Relaxed structures from a DFT study of AlH2(acac) adsorbed on Ni(111)

They can include metastable forms and reference structures, such as a clean host or a free molecule. Learned potentials proposed many of the starting structures, and made any amorphous part.

A slab (AlC5H9Ni64O2, net moment 37.8 μB), relaxed in rev-vdW-DF2 with the first 32 atoms held:
81
Lattice="9.8909 0 0 -4.9455 8.5658 0 0 0 22.5" pbc="T T F"
Ni 0 0 6
Ni 2.473 0 6
Ni 4.946 0 6
Ni 7.418 0 6
Ni -1.236 2.141 6
Ni 1.236 2.141 6
Ni 3.709 2.141 6
Ni 6.182 2.141 6
Ni -2.473 4.283 6
Ni 0 4.283 6
Ni 2.473 4.283 6
Ni 4.946 4.283 6
Ni -3.709 6.424 6
Ni -1.236 6.424 6
Ni 1.236 6.424 6
Ni 3.709 6.424 6
Ni 0 1.428 8.019
Ni 2.473 1.428 8.019
Ni 4.946 1.428 8.019
Ni 7.418 1.428 8.019
Ni -1.236 3.569 8.019
Ni 1.236 3.569 8.019
Ni 3.709 3.569 8.019
Ni 6.182 3.569 8.019
Ni -2.473 5.71 8.019
Ni 0 5.71 8.019
Ni 2.473 5.71 8.019
Ni 4.946 5.71 8.019
Ni -3.709 7.852 8.019
Ni -1.236 7.852 8.019
Ni 1.236 7.852 8.019
Ni 3.709 7.852 8.019
Ni 1.231 0.704 10.042
Ni 3.709 0.712 10.017
Ni 6.18 0.711 10
Ni 8.679 0.707 10.046
Ni -0.003 2.847 10.047
Ni 7.442 2.835 10.046
Ni 2.467 2.859 10.029
Ni 4.949 2.856 10.018
Ni -1.226 4.988 10.027
Ni 3.71 4.985 9.998
Ni 6.185 4.989 10.023
Ni -2.462 7.13 10.023
Ni 2.472 7.139 10.049
Ni 4.953 7.154 10.047
Ni 1.247 5.008 10.071
Ni 0.023 7.123 10.055
Ni 4.912 0.006 12
Ni 7.384 0.071 11.978
Ni 1.257 2.144 12.01
Ni 3.708 2.122 12.018
Ni 6.151 2.168 11.991
Ni -2.461 4.269 12.015
Ni -0.006 4.257 12.031
Ni 4.966 4.268 12.044
Ni -3.671 6.404 12.007
Ni -1.239 6.404 12.03
Ni 3.744 6.383 11.991
Ni -2.452 8.55 12.011
Ni 2.489 4.255 12.064
Ni 8.657 2.102 12.2
Ni 1.2 6.411 12.221
Ni -4.89 8.545 12.2
H 3.765 5.029 12.972
H 1.107 6.442 13.852
Al 2.676 7.225 13.911
O 7.375 0.463 14.047
C 8.467 1.337 14.073
C -0.112 0.666 14.235
H 0.735 1.348 14.377
H 7.258 3.023 14.701
C 5.012 7.962 14.842
H -0.873 3.262 14.917
C 8.201 2.529 14.975
H -3.295 6.53 14.965
O 4.03 7.113 15.089
H -2.744 8.233 15.065
C -3.539 7.533 15.351
H 8.119 2.167 16.018
H -3.591 7.457 16.45
